Simulation summary

Compound  Symmetry  Theory  Remark  Result  experiment
F-43m GaSb(110) on P42/mnm TiO2(110)  -  r2SCAN+rVV10 with HSE06 band edges  -  hole barrier from GaSb into TiO2 2.53 eV; electron barrier from TiO2 into GaSb -0.228 eV  -
SiSn (Sn fraction 0.125)/SiGe (Ge fraction 0.65625) heterostructure, (001) orientation, at the in-plane lattice constant of Si0.25Ge0.75  -  HSE06+SOC  -  electron barrier from Si0.875Sn0.125 into Si0.34375Ge0.65625 0.309 eV; hole barrier from Si0.875Sn0.125 into Si0.34375Ge0.65625 -0.192 eV; computed E_g(Si0.875Sn0.125) 0.768 eV; computed E_g(Si0.34375Ge0.65625) 0.886 eV  -
1L-PdSe2/1L-MoTeS  -  r2SCAN+rVV10 with HSE06 band edges  -  electron barrier from MoTeS into PdSe2 0.963 eV  -
cubic BaTe (100)/trigonal SiO2 (10-11) interface, coincidence cell 2  -  r2SCAN+rVV10 with HSE06 band edges  -  hole barrier from BaTe into SiO2 3.85 eV; electron barrier from SiO2 into BaTe -1.97 eV  -
tetragonal SnO (001)/cubic ZnS (100) interface  -  r2SCAN+rVV10  -  work of separation (WoS) 0.567 J/m²; d_min (film–substrate) 2.86 Å; interfacial dipole energy -0.972 eV  -
tetragonal Pt2Si (100)/cubic GaSb (100) interface  -  r2SCAN+rVV10  this method failed a lab check: work of separation  work of separation (WoS) 1.73 J/m²  -
cubic Rh (100)/cubic KZnF3 (100) interface  -  r2SCAN+rVV10  this method failed a lab check: work of separation  work of separation (WoS) 1.05 J/m²  -
cubic KMgF3 (100)/cubic Ge (100) interface, coincidence cell 4  -  r2SCAN+rVV10  -  work of separation (WoS) 0.303 J/m²; d_min (film–substrate) 1.94 Å; interfacial dipole energy -0.622 eV  -
rhombohedral HgIn (10-14)/rhombohedral RbTbSe2 (11-20) interface, coincidence cell 2  -  r2SCAN+rVV10  this method failed a lab check: work of separation  work of separation (WoS) 0.763 J/m²  -
cubic CsCl (110)/cubic Lu2O3 (110) interface  -  r2SCAN+rVV10  -  work of separation (WoS) 0.554 J/m²; d_min (film–substrate) 2.68 Å; interfacial dipole energy -0.830 eV  -
rhombohedral KBiS2 (10-14)/rhombohedral GeTe (11-20) interface, coincidence cell 2  -  r2SCAN+rVV10 with HSE06 band edges  -  hole barrier from KBiS2 into GeTe -1.21 eV; electron barrier from GeTe into KBiS2 -0.219 eV  -
cubic LaRh2 (110) on a tetragonal CuAlSe2 (110) substrate  -  r2SCAN+rVV10 with HSE06 band edges  this method failed a lab check: a barrier's change between two metals on one substrate  n-type Schottky barrier 1.15 eV; p-type Schottky barrier 1.16 eV  -
cubic CeO2 (111)/trigonal SnSe2 (0001) interface  -  r2SCAN+rVV10 with HSE06 band edges  -  hole barrier from CeO2 into SnSe2 -0.423 eV; electron barrier from SnSe2 into CeO2 1.79 eV  -
bilayer FeI2  -  r2SCAN+rVV10  this method failed a lab check: normal stiffness  out-of-plane interlayer stiffness 38.2 GPa/nm  -
cubic Pt (110) on a cubic BeTe (110) substrate  -  r2SCAN+rVV10 with HSE06 band edges  this method failed a lab check: a barrier's change between two metals on one substrate  n-type Schottky barrier 1.85 eV; p-type Schottky barrier 0.536 eV  -
Hf (0001) in contact with LiCl (001)  -  r2SCAN+rVV10  -  interfacial distance 1.97 Å  -
orthorhombic Ni2Si (001) on an orthorhombic Sr2Ge (100) substrate  -  r2SCAN+rVV10 with HSE06 band edges  this method failed a lab check: a barrier's change between two metals on one substrate  n-type Schottky barrier 0.369 eV; p-type Schottky barrier 0.414 eV  -
cubic YIr2 (110)/orthorhombic GeS (001) interface  -  r2SCAN+rVV10  -  d_min (film–substrate) 2.27 Å; interfacial dipole energy 0.190 eV  -
As (0001)/single-layer WSi2N4 junction  -  r2SCAN+rVV10  -  unrelaxed work of separation W_sep 0.263 J/m²; interlayer distance 3.43 Å; contact work function 4.59 eV; vacuum level (VL) shift due to the added sheet -0.222 eV  -
GaBa3O5  I4/mcm  r2SCAN  the crystal is unstable  energy released upon reaction with solid Ni 3.93 eV per Ni atom  -
cubic FeCo (110)/cubic AgSbF6 (110) interface  -  r2SCAN+rVV10  -  d_min (film–substrate) 1.92 Å; interfacial dipole energy -1.49 eV  -
AlRh gate electrode on SiO2  -  r2SCAN  a learned potential made the glass  effective gate work function φ_m,eff 4.19 eV; Φ_m,vac (separated metal slab) 4.39 eV; unrelaxed work of separation 0.656 J/m²  -
orthorhombic Mg2SiO4 (101)/orthorhombic SrHfO3 (010) interface  -  r2SCAN+rVV10  -  work of separation (WoS) 2.36 J/m²; d_min (film–substrate) 2.02 Å; interfacial dipole energy -0.414 eV  -
Pd (001) in contact with quartz-structured SiO2 (0001)  -  r2SCAN+rVV10 with HSE06 band edges  -  n-type Schottky barrier 2.75 eV  Pd on SiO2 (amorphous): Schottky barrier for electrons = 4.2 eV (film)